Simulation summary

Compound & Space group & Case & Functional & γ$_{surf}$ [J/m2] \\
\hline
Sc4AlInN6 & C2/m & (010) surface, 4.7 Å film & CHGNet 0.3.0 (machine-learned potential) & 1.51 \\